According to optB88-vdW//r2SCAN+rVV10, the reaction [C4H9S]* + AlH3(NMe3) → H* + [C4H9S]AlH2(NMe3) (AlH3(NMe3) = trihydrido(trimethylamine)aluminium) at a full inhibitor layer of butanethiol (bound by BuSH → C4H9S* + ½ H2; 5.6 per nm²), less one molecule per cell, on bare TiN(100) (1.78 nm² cell) (remark: not checked against measurements; from a constrained structure, not a true saddle; the products lie above the transition state; the reference layer relaxed to a lower form; the top may be a constrained point on the way into the layer) has an E_TS − E(separated reactants) of -0.03 eV.
According to transition-state theory on HSE06-D3(BJ)//r2SCAN+rVV10, the reaction [C6H7N]* + HfCl4 → [C6H7N]·HfCl4 at a full inhibitor layer of aniline (bound by aniline → aniline*; 3.3 per nm²), less one molecule per cell, on a-HfO2 with 6.7 F/nm² (supercell area 1.19 nm², p_gas = 10 Pa) (remark: not checked against measurements; one patch of a glass that a learned potential made; the slab has a lower form; with estimated vibrations) has a common logarithm of the forward reaction rate coefficient (per second, from the adsorbed state) at 250 °C of 0.2.